| crystal | symmetry | case | theory | remark | static εr | expt. |
|---|---|---|---|---|---|---|
| RbP3 | No. 140 | - | r2SCAN+D3(BJ) | - | 6.8 | - |
| Li2ScGaSe4 | I-4 | - | PBEsol | - | 8.6 | - |
| Ba3Hf2PbO9 | No. 164 | - | r²SCAN | doubtful: two programs disagree under PBEsol | 34.6 | - |
| Al2S2Se | No. 109 | - | r2SCAN+D4 | - | 6.6 | - |
| Ga3Al4P3As4 | R3m | - | PBEsol | doubtful | 12.4 | - |
| Na2MoO2Te2 | No. 15 | - | r²SCAN | - | 7.2 | - |
| AgGaGeSe4 | No. 82 | - | PBEsol | doubtful | 12.4 | - |
| silicon(IV) oxide | No. 14 | - | r²SCAN | - | 4.0 | SiO2 (amorphous, fused quartz): static permittivity 3.9 (at 1 MHz) |
| La3YO6 | No. 8 | - | PBEsol | - | 25.3 | - |
| Cs2CaH2F2 | I4/mmm | at 2 GPa | PBEsol | - | 7.9 | - |
| K2InGaH4 | No. 38 | - | SG4 | doubtful | 10.6 | - |
| GaAl2As3 | No. 20 | - | PBEsol | - | 12.7 | - |
| NaAgLiRhH6 | No. 156 | - | PBEsol | - | 8.0 | - |
| CaLa2TiO6 | No. 146 | - | PBEsol | - | 32.6 | - |
| MgTiIrTl | No. 216 | - | PBEsol | doubtful | 42.1 | - |
| Ba4Po3Te | No. 221 | - | PBEsol | - | 14.0 | - |
| LiHfRhSn | No. 216 | - | PBEsol | - | 27.2 | - |
| YSc2AlN4 | No. 6 | - | PBEsol | - | 16.4 | - |
| BaP2B2O7 | R-3m | - | PBEsol | - | 9.4 | - |
| MgCd3SeTe3 | Pmm2 | +2% uniaxial strain along [010] | r²SCAN | - | 9.8 | - |
| ilmenite-type zinc tin trioxide | - | -3% biaxial strain in the (0001) plane | PBEsol | - | 13.3 | - |
| NaZnSeH | R-3m | +1.5% biaxial strain in the (11-20) plane | PBEsol | - | 10.9 | - |
| ScYAl2N4 | No. 10 | - | PBEsol | doubtful | 36.5 | - |
| Li4OI2 | I4/mmm | on the lattice of Li4OBr2 | LDA | - | 9.2 | - |